Calculated properties

Within ωB97M-V//ωB97X-D3(BJ), gaseous MoO2(acac)⁻ (anion of: (acetylacetonato)dioxomolybdenum) (remark: a ground state's spin is unsure) is found to have a ground-state multiplicity of 3.
N1 Ta1 (space group P-6m2, #187) (WC-type phase, preloaded to 2 GPa in hydrostatic tension, then stretched along [2-1-10], other stresses kept at their preload values, stress and strain measured from the preloaded state) was studied in DFT (r2SCAN), where its volumetric strain at a tensile strain of 15% equals 9.0 %, its volumetric strain at a tensile strain of 17.5% equals 10.3 %, its volumetric strain at a tensile strain of 20% equals 11.7 %, its volumetric strain at a tensile strain of 22.5% equals 12.8 %, its volumetric strain at a tensile strain of 25% equals 13.6 % and its volumetric strain at a tensile strain of 27.5% equals 14.4 %.
The reaction Hf(NMe2)4 → Hf(NMe2)3* + NMe2* (Hf(NMe2)4 = tetrakis(dimethylamido)hafnium) at a full inhibitor layer of hexanethiol (bound by HexSH → C6H13S* + ½ H2; 6.1 per nm²), less one molecule per cell, on clean (111) surface of copper (surface cell area 1.48 nm², p = 10 Pa) was studied in transition-state theory on r2SCAN+rVV10 (remark: not checked against measurements; a surface atom is drawn up, over an unknown barrier; from a constrained structure, not a true saddle; its electronic state is in doubt; with estimated vibrations), where its log10 of the forward prefactor in s⁻¹ at 250 °C, with the adsorbed state as the initial state equals 9.9 and its base-10 logarithm of the unimolecular rate constant from the adsorbed state in s⁻¹ at 250 °C equals -33.9.
Within hybrid DFT (HSE06), an In atom (bonded to 2 O at 2.15 to 2.18 Å and 1 Al at 2.68 Å; 1.3 Å from the defect's centre; 1.1 Å into the amorphous Al2O3 from the interface) at an O vacancy (charge 0; 2.0 Å into the amorphous Al2O3 from the interface) in a stack of amorphous Al2O3 on amorphous InGaZnO4 (remark: one small model of the interface; includes a wider rearrangement of the stack) is found to have a ground-state intrinsic atomic orbital (IAO) charge on the indium atom of 0.78 e.
Within r2SCAN-D4/SMD//B3LYP-D4, the aqueous cleavage of the Si-O bond of Si(OH)2-O in the ring Si(OH)2O(SiH2O)3 (a cluster model of SiO2) by OH⁻ (3 additional explicit water molecules, 1 M etchant, associative mechanism) (remark: this method missed its lab check) is found to have a Gibbs free energy of association of the separated reactants into the reactant complex at 25 °C of -26.4 kJ/mol, a free energy of TS1 (Si–O formation with H transfer) relative to the isolated reactants at 25 °C of 38.7 kJ/mol, a G(adduct intermediate) − G(separated reactants) at 25 °C of 6.3 kJ/mol, a ΔG of TS2 vs. separated reactants (Si–O cleavage, 25 °C) of 23.8 kJ/mol and a free energy of the product complex with respect to the isolated reactants at 25 °C of -23.0 kJ/mol.
The reaction InCl3(g) → InCl2* + Cl* (dissociative adsorption; the two halves go to neighbouring atoms of two dimers in one row) at whichever two nearby dimer atoms give the lowest path (bare Si and bare Si) on clean Si(001)-2×1 (2.36 nm² cell) was studied in r2SCAN+rVV10 (remark: a state with two lone dangling bonds may have a lower, spin-polarized form; other bonds change too; the path was followed in a higher electronic state), where its zero-point energy correction to the reaction energy from the separated reactants to the product equals 0.05 eV.
Within r2SCAN-D4//ωB97X-D3(BJ), electron attachment to an isolated CoF2(NH2) molecule with dissociation into neutral CoF2 and the NH2⁻ anion (remark: not checked against measurements) is found to have a 0 K thermochemical limit for the reaction of 1.62 eV.
Within DFT (r2SCAN), the (410) symmetrical tilt boundary (Σ = 17, [001] axis) in f.c.c. Ir is found to have a shortest iridium-iridium distance of 2.30 Å.
Within transition-state theory on optB88-vdW//r2SCAN+rVV10, the reaction pyrrole → NC4H4* + H* (by N-H scission, opening one of the surface's Si-O bonds) on amorphous SiO2 surface bearing 4.1 OH groups per nm² (surface cell area 1.45 nm², p = 10 Pa) (remark: r2SCAN+rVV10 missed its lab check on sticking probabilities; one patch of a glass that a learned potential made; the adsorbed and transition states count from slightly different forms of the surface; the product can fall back, so it assumes a further step that takes 1 s; the slab has a lower form; with estimated vibrations) is found to have a lg(r_net / s⁻¹) per site, competing pathways excluded, T = 150 °C of -14.4, a lg(r_net / s⁻¹) per site, competing pathways excluded, T = 250 °C of -12.8, a lg(r_net / s⁻¹) per site, competing pathways excluded, T = 350 °C of -13.0 and a lg(r_net / s⁻¹) per site, competing pathways excluded, T = 450 °C of -13.1.
3-layer WS2 with mixed 3R/2H stacking (AbA BcB CbC) (bottom-up stacking notation, uppercase anions) was studied in DFT (LDA) (remark: not checked against measurements), where its lattice parameter fixed to that of the isolated monolayer equals 3.131 Å, its potential step ΔV (upper minus lower vacuum) equals -79.4 mV and its out-of-plane 2D polarization (positive upward) equals -0.703 pC/m.
Within CCSD(T)//PBE0-D3(BJ), the gas-phase reaction WF5(NiPr2) → WF5 + NiPr2 (remark: not checked against measurements) is found to have a bond strength as the dissociation enthalpy at T = 298 K of 311.0 kJ/mol.
the AbC AcB structure of the antiparallel (AP) bilayer with PtSe2 above ZrS2 (stacking sequence read from the bottom up, capital letters denote anions, lattice-matched by strain) was studied in rev-vdW-DF2 (remark: not checked against measurements; sensitive to the choice of valence shells), where its interlayer distance between facing atomic planes equals 2.986 Å.
Within r2SCAN+rVV10, an F atom (bonded to C; F-C 1.34 Å; one of 2 alike) of intact adsorbed hexafluoroacetylacetone (enol) on bare TiSi2 (001) substrate (C54 phase) (coverage = 0.64/nm2) (remark: the thin slab distorts; the surface is metastable, as it has a lower form) is found to have a vertical distance above the highest heavy atom of the adsorbate-free surface of 4.0 Å.
an isolated Ru adatom on one pseudomorphic Ru layer grown on Rh(111) was studied in r2SCAN+rVV10 (remark: this method missed its lab check on metal adatoms; the program warned about an electronic state; functionals disagree on its spin; the slab's magnetism may be an artefact; the added element's arrangement is assumed), where its adsorption energy referenced to the isolated gas-phase atom (negative if bound) equals -5.570 eV.
Within r2SCAN ΔSCF, an O atom (neighbours Ga at 1.84 Å (which has 4 O), Zn at 1.89 Å (4 O), Zn at 1.95 Å (4 O)) in amorphous InGaZnO4 with a low mass density of 5.53 g cm⁻³ (no defects, quench #8) (remark: not checked against measurements; a learned potential made the glass) is found to have a XPS chemical shift ΔE_b of the O 1s level relative to its mean in the defect-free film of 0.04 eV.
Within PBEsol on r2SCAN geometries, a recoiling N atom in AlN (space group P63mc) (wurtzite structure, bonded to 4 Al, 192-atom cell at 0 K, kicked about 3° off the line of one of its bonds, towards that neighbour, 3° from pointing at a bonded neighbour, 71° from the c axis, on a line that passes 0.1 Å from the Al atom 1.9 Å ahead, one trajectory after a recoil of 39.1 eV) (remark: not checked against measurements) is found to have a stored energy of the relaxed damage of 11.11 eV.
The mean line of the regular Si atoms inside the amorphous SiO2 in a stack of 1L MoS2 covered by amorphous SiO2 was studied in PBEsol ΔSCF on HSE06+D3(BJ) geometries (remark: one small model of the interface), where its core-level Si 2p binding energy (from the valence band maximum of monolayer MoS2, calibrated to one measured line) equals 102.50 eV.
the gas-phase reaction Ru(hfac)3 + H2O → Ru(OH)(hfac)2 + Hhfac (hfac: hexafluoroacetylacetonato) was studied in ωB97M-V//PBE0-D3(BJ) (remark: not checked against measurements; the saddle lies below the separated products; a lower saddle may have been missed; the barrier from the reactants' complex may be much higher), where its ΔH‡ (298 K), one step, relative to separated reactants equals 98.5 kJ/mol, its ΔG^‡ at 298 K, 1 bar for one step, referenced to isolated reactants equals 140 kJ/mol, its ΔG^‡ at 500 K, 1 bar for one step, referenced to isolated reactants equals 170 kJ/mol and its ΔG^‡ at 700 K, 1 bar for one step, referenced to isolated reactants equals 200 kJ/mol.
A surface O atom (bonded to O and 3 Hf; 4.6 Å below the adsorbate-free surface's top heavy atom; one of 2 alike) beside reacted XeF2 (split into Xe (with no bond to the surface) and 2 × F (on Hf)) on amorphous HfO2 bearing 6.7 OH groups per square nanometer (coverage = 0.84/nm2) was studied in r2SCAN ΔSCF on r2SCAN+rVV10 geometries (remark: its lab check passed, but had no case like this; one small patch, and a learned potential made the glass; other products may be lower; less sure, as electrons probably drifted into a level that the hole pulls down), where its O 1s core-level binding energy (CLBE, from the surface's pre-adsorption vacuum level, aligned to one measured peak) equals 536.78 eV, its O 1s BE shift from the substrate signal equals 2.43 eV and its O 1s core-level shift from the substrate line (final-state part only) equals 0.04 eV.
Within r2SCAN+rVV10, Si adatom on free-standing monolayer 2H-MoSe2 (remark: the same atoms are lower as another defect; not checked against measurements) is found to have a formation energy when neutral (from diamond-structure Si) of 3.46 eV.
The reaction Ni* + 2 Cl* + pyridine(g) → Ni vacancy + NiCl2(py)(g) (py = pyridine) at a top Ni atom (originally bonded to 5 Cl) on (10-14) NiCl2 (surface unit cell of 1.44 nm²) was studied in HSE06-D3(BJ)//r2SCAN+rVV10 (remark: not checked against measurements), where its overall ΔE per removed atom equals 1.86 eV.
Within ωB97M-V//ωB97X-D3(BJ), the gas-phase dissociative ionization e⁻ + MgH(NEtMe) → MgH + NEtMe⁺ (rearranged) + 2 e⁻ (remark: not checked against measurements) is found to have a 0 K thermochemical limit for the reaction of 8.20 eV.
F trapped at a vacancy of C in TaC (space group Fm-3m) was studied in PBEsol on rescaled r2SCAN geometries (remark: not checked against measurements), where its common logarithm of the vacancy content per matrix atom that puts half of the F in F–vacancy complexes at 100 °C equals -62.3, its common logarithm of the vacancy content per matrix atom that puts half of the F in F–vacancy complexes at 400 °C equals -34.4 and its common logarithm of the vacancy content per matrix atom that puts half of the F in F–vacancy complexes at 800 °C equals -21.4.
Within DD-RSH-CAM, the Ru_Ga defect in ordered Ga0.125Al0.875N (space group Cm, #8) (alloy with an ordered atomic arrangement) is found to have an emission bandwidth at 300 K for hole capture by a center of charge 0 of 0.62 eV.